According to PBEsol+DMFT, VAu3Se4 (#215) ((110)-plane biaxial strain: -0.75%) has a theoretical band gap Eg of 0.26 eV. According to HLE16, Ca3S2Se (#164) ((10-10)-plane biaxial strain: -2.4%) has a theoretical band gap Eg of 2.98 eV. According to r2SCAN, Pb4GeS3Se2 (I4mm) has a theoretical band gap Eg of 0.82 eV. According to HSE06, AlLuY2O (#123) (under 5 GPa pressure) has a theoretical band gap Eg of 0.00 eV. According to HSEsol, La2MgSr (#25) (same cell size and shape as CaMgLa2) (remark: doubtful: it relaxed to a cell whose proportions differ from the given one's by over 8%) has a theoretical band gap Eg of 0.00 eV. At the HSE06 level, Rh3Zn (#139) shows a theoretical band gap Eg of 0.00 eV. At the BLYP level, ZrSrSi2O7 (#5) shows a theoretical band gap Eg of 4.74 eV. At the LDA+U level, ZnTeO4 (#13) shows a theoretical band gap Eg of 1.16 eV. According to evGW@r²SCAN, rocksalt ZnO has a theoretical band gap Eg of 3.41 eV. Measurements on ZnO (hexagonal, P63mc) find a band gap of 3.3 eV. At the LDA+U level, Ga2CrSe4 (#164) (same cell size and shape as CrGa2S4) shows a theoretical band gap Eg of 0.00 eV. At the rev-vdW-DF2 level, SbOF (P21) shows a theoretical band gap Eg of 2.83 eV. At the evGW0@PBEsol level, Sn3TiO8 (#21) shows a theoretical band gap Eg of 4.42 eV.